Calculated properties

Formula; Symmetry; Theory; d_min(Ni–any atom) [Å]
NiAl; C2/m, #12; r²SCAN; 2.439